Calculated properties

compound, space group, functional, result
CuAgTl2Cl4, I-42m, r2SCAN+rVV10, calculated smallest valence-to-conduction band separation at the same k-point 1.26 eV; calculated Eg (with SOC) 0.90 eV
PtCeBa2O6, Fm-3m, HSE06, calculated smallest valence-to-conduction band separation at the same k-point 3.23 eV; calculated Eg (with SOC) 2.97 eV; calculated lowest direct bandgap including spin-orbit interaction 2.99 eV
CsSc(SO4)2, P-3m1, HSE06, calculated smallest valence-to-conduction band separation at the same k-point 6.23 eV; calculated Eg (with SOC) 6.20 eV
AcCsGeS4, P21/m, HSE06, calculated smallest valence-to-conduction band separation at the same k-point 3.65 eV; calculated Eg (with SOC) 3.50 eV; calculated lowest direct bandgap including spin-orbit interaction 3.64 eV
MgPb2Br6, C2/m, HSE06, calculated smallest valence-to-conduction band separation at the same k-point 3.95 eV; calculated Eg (with SOC) 3.28 eV; calculated lowest direct bandgap including spin-orbit interaction 3.38 eV
ScCo2RbCl8, C2/m, HSE06, calculated smallest valence-to-conduction band separation at the same k-point 4.24 eV
FeK2GeO4, I-4, r2SCAN+U, calculated smallest valence-to-conduction band separation at the same k-point 2.25 eV
Co6BaS8, R-3, HSE06, calculated smallest valence-to-conduction band separation at the same k-point 0.94 eV
RaSn2O2(OH)2, P21/m, HSE06, calculated smallest valence-to-conduction band separation at the same k-point 3.00 eV; calculated Eg (with SOC) 2.74 eV; calculated lowest direct bandgap including spin-orbit interaction 2.99 eV
WYBa2O6, R-3m, HSE06, calculated smallest valence-to-conduction band separation at the same k-point 1.28 eV
Mn3MgCuO8, C2/m, HSE06, calculated smallest valence-to-conduction band separation at the same k-point 2.35 eV
rubidium fluorosulfite, P21/m, HSE06, calculated smallest valence-to-conduction band separation at the same k-point 5.80 eV; calculated Eg (with SOC) 5.80 eV
BaEuO2H2Cl2, P3m1, HSE06, calculated smallest valence-to-conduction band separation at the same k-point 2.61 eV
SnLu2At2, R-3m, HSE06, calculated smallest valence-to-conduction band separation at the same k-point 1.07 eV; calculated Eg (with SOC) 0.00 eV
GdBaLiO3, Cmcm, HSE06, calculated smallest valence-to-conduction band separation at the same k-point 4.54 eV
RuK2Te3O12, R-3m, HSE06, calculated smallest valence-to-conduction band separation at the same k-point 2.33 eV
PuBaF5, P4/mmm, r²SCAN, calculated smallest valence-to-conduction band separation at the same k-point 0.70 eV; calculated Eg (with SOC) 0.17 eV
CH8GaN, C2/c, r2SCAN+rVV10, calculated smallest valence-to-conduction band separation at the same k-point 5.58 eV
BaAg2PuCl8, P-1, HSE06, calculated smallest valence-to-conduction band separation at the same k-point 1.28 eV
Cs2SrFeBr6, C2/m, r2SCAN+U+rVV10, calculated smallest valence-to-conduction band separation at the same k-point 3.17 eV
SrBiGaS4, P21/m, HSE06, calculated smallest valence-to-conduction band separation at the same k-point 2.58 eV; calculated Eg (with SOC) 2.03 eV; calculated lowest direct bandgap including spin-orbit interaction 2.15 eV
Os2NaCs3O9, P63/mmc, HSE06, calculated smallest valence-to-conduction band separation at the same k-point 0.91 eV
ScKRb2Br6, P21/c, HSE06, calculated smallest valence-to-conduction band separation at the same k-point 4.89 eV; calculated Eg (with SOC) 4.75 eV
C19H14N2O3, P-1, HSE06, calculated smallest valence-to-conduction band separation at the same k-point 3.71 eV; calculated Eg (with SOC) 3.71 eV
CaTi2O5, C2, GW (G₀W₀@r2SCAN), calculated smallest valence-to-conduction band separation at the same k-point 4.66 eV; quasiparticle renormalization factor Z at the VBM 0.73; QP renormalization factor Z_CBM 0.75
Zn5K2As4, Cmcm, r²SCAN, calculated smallest valence-to-conduction band separation at the same k-point 1.05 eV
LiLaCe2N4, Cmcm, HSE06, calculated smallest valence-to-conduction band separation at the same k-point 2.03 eV; calculated Eg (with SOC) 1.70 eV
GaPOSe3, P1, HSE06, calculated smallest valence-to-conduction band separation at the same k-point 3.17 eV; calculated Eg (with SOC) 2.98 eV
Mg2Mn3O8, R-3m, r2SCAN+U, calculated smallest valence-to-conduction band separation at the same k-point 2.53 eV
KPaPd2Sb2, P-3m1, HSE06, calculated smallest valence-to-conduction band separation at the same k-point 0.60 eV; calculated Eg (with SOC) 0.36 eV; calculated lowest direct bandgap including spin-orbit interaction 0.59 eV
Pu3BaRb2O12, P-1, r2SCAN+U, calculated smallest valence-to-conduction band separation at the same k-point 1.59 eV; calculated Eg (with SOC) 1.09 eV
ZrI2Br, Cmcm, HSE06, calculated smallest valence-to-conduction band separation at the same k-point 0.95 eV